Simulation summary

SiO$_2$ (amorphous, surface OH: 4.1 nm⁻²), band of the O-H stretch of weakly hydrogen-bonded OH bonded to Si (2 modes per cell) at the reacting site before the step O-H* + O-HfBr3* → (O)2HfBr2* + HBr (earlier: HfBr4 binds at O-H and loses Br as HBr), 1.5 nm² per periodic cell by rev-vdW-DF2 (remark: one small patch, and a learned potential made the glass) => mean length of the stretching bonds 0.978 Å